Calculated properties

At the RPBE level, the Cu-Ag-Sn compound Cu3Ag3Sn2 [P4mm] (remark: doubtful: it includes the strain energy of another functional's geometry) shows a formation energy of 0.12 eV/atom.

According to GGA-PBE, SmCoIn [Pnma] has a formation energy of -0.27 eV/atom.

According to GGA-PBE, CsLuHf2O6 (cesium lutetium hafnium oxide) [Pmm2] (remark: doubtful: it includes the strain energy of another functional's geometry) has a formation energy of -3.17 eV/atom.

According to DFT-LDA, GeS [R3m] has a formation energy of -0.37 eV/atom. In the lab, GeS (orthorhombic, Pnma) shows a formation enthalpy of -69 kJ/mol.

According to r2SCAN meta-GGA, HfTaSe4 (hafnium tantalum selenide) [P2/m] (remark: doubtful: it includes the strain energy of another functional's geometry) has a formation energy of -1.19 eV/atom.

At the GGA-PBE level, Hf2GeSiO8 [Cmm2] shows a formation energy of -2.72 eV/atom.

At the PET-OMAD-S (machine-learned potential) level, AuCdPb8 [C222] shows a formation energy of 0.03 eV/atom.

At the PET-MAD-S 1.6 (machine-learned potential) level, CdHgAsI [R3m] shows a formation energy of -0.28 eV/atom.

At the GGA-PBEsol level, Ba2ZrTiO6 (barium zirconium titanium oxide) [P4/mmm] shows a formation energy of -3.30 eV/atom.

At the GGA-PBE level, GaAl2PAs2 [P3m1] shows a formation energy of -0.48 eV/atom.

At the r2SCAN meta-GGA level, ordered Si0.5Ge0.5 [P63/mmc] shows a formation energy of 0.48 eV/atom.

According to PET-OMAD-S (machine-learned potential), Ga2NP [P-4m2] has a formation energy of -0.29 eV/atom.

According to PET-OMat-S (machine-learned potential), AlB3As4 [C2/m] (remark: doubtful: it includes the strain energy of another functional's geometry) has a formation energy of 0.32 eV/atom.

At the PET-OMat-S (machine-learned potential) level, PbHgS2 [I4/mcm] shows a formation energy of -0.18 eV/atom.

According to GGA-PBE, SmNiB2 (samarium nickel boride) [P41] has a formation energy of -0.32 eV/atom.

According to PET-MAD-S 1.6+D3(BJ) (machine-learned potential), Cd3HgZn2Se6 [P3m1] has a formation energy of -0.67 eV/atom.

According to PET-MAD-S 1.6+D3(BJ) (machine-learned potential), InGaSSe [P-6m2] has a formation energy of -0.70 eV/atom.

At the r2SCAN+rVV10 level, the Na-Sn compound Na9Sn4 [Cmcm] shows a formation energy of -0.25 eV/atom.

At the GGA-PBEsol level, PdPt2Te3 (palladium platinum telluride) [Cmc21] (remark: doubtful: it includes the strain energy of another functional's geometry) shows a formation energy of -0.22 eV/atom.

At the GGA-PBEsol level, Pb2CoCdO4 [P4/mmm] shows a formation energy of -0.82 eV/atom.

According to GGA-PBE, AgBF4 [Cmcm] (remark: doubtful: it includes the strain energy of another functional's geometry) has a formation energy of -2.25 eV/atom.

At the PW91 level, BaZn2Ga2 [P4/nmm] shows a formation energy of -0.34 eV/atom.

At the PET-OMat-S (machine-learned potential) level, Pt3S2Se4 [C2/m] (remark: doubtful: it includes the strain energy of another functional's geometry) shows a formation energy of -0.36 eV/atom.

At the AM05 level, NaO (sodium oxide) [P42/mmc] shows a formation energy of -0.72 eV/atom. Experimentally, Na2O2 (hexagonal, P-62m) has a formation enthalpy of -513.2 kJ/mol (298 K).